DFT results

## amorphous indium gallium oxide with an atomic In:Ga ratio of 1:2, H atom (neighbours In at 1.83 Å (which has 4 O), Ga at 2.08 Å (4 O); nearest O at 2.44 and 2.71 Å) at an O vacancy holding one H (charge +1; as H on metal; the missing O was bonded to 1 In and 3 Ga; nearest metals Ga at 2.1 Å, Ga at 2.1 Å, In at 2.2 Å, Ga at 2.4 Å and Ga at 3.2 Å)
LAK on r2SCAN geometries results
remark: such values missed their lab check, which had only other elements; a learned potential made the glass
C_Q(²H): 0.052 MHz
EFG tensor asymmetry: 0.20

## InGaZnO4 (amorphous, quench rate = 3 K/ps), H atom (of a hydroxyl; nearest O at 1.026 and 1.47 Å; its O has Ga at 1.96 Å (which has 5 O), In at 2.40 Å (6 O), In at 2.53 Å (4 O), In at 2.57 Å (6 O)) at interstitial H (charge -1; as a hydroxyl; nearest metals In at 2.3 Å, Ga at 2.5 Å, In at 2.5 Å, Ga at 2.8 Å and Zn at 3.0 Å)
HSE06 on r2SCAN geometries results
remark: such values missed their lab check, which had only other elements; a learned potential made the glass; metals trap two of the electrons, and in HSE06 such forms are almost never as stable as charge +1
C_Q(²H): 0.136 MHz
EFG tensor asymmetry: 0.11

## amorphous In-Ga oxide (In:Ga = 1:1), H atom (of a hydroxyl; nearest O at 0.980 and 2.03 Å; its O has In at 2.17 Å (which has 5 O), In at 2.34 Å (6 O), In at 2.59 Å (7 O)) at interstitial H (charge +1; as a hydroxyl; nearest metals In at 2.7 Å, In at 2.7 Å, In at 2.9 Å, Ga at 2.9 Å and In at 3.0 Å)
r2SCAN meta-GGA results
remark: such values missed their lab check, which had only other elements; a learned potential made the glass
C_Q(²H): 0.252 MHz
EFG tensor asymmetry: 0.05